First-principles data

Task: estimate the GGA-PBEsol result for Ca<sub>2</sub>H<sub>3</sub>NO<sub>6</sub> (space group P-62m).
Answer: volume 9.5 Å³ per atom

Q: What does optB88-vdW give for ordered PbCd<sub>1.5</sub>Zn<sub>0.5</sub>Se<sub>3</sub> (space group P4/mmm)?
A: The density of states within about 0.4 eV of the Fermi energy is 0.204 states/eV per atom.

Q: What does PBE+U give for FePb<sub>2</sub>B<sub>2</sub>O<sub>6</sub> (space group P2<sub>1</sub>/c)?
A: The lattice parameter a is 5.723 Å, the cell length b is 9.193 Å, the unit-cell edge length c is 6.380 Å and the ∠(a, c) of the conventional cell is 115.5 degrees.

Task: estimate the LDA result for SnMo<sub>3</sub>S<sub>8</sub> (space group Pmm2) (+1.2% (010) biaxial strain).
Answer: computed band-gap energy 0.00 eV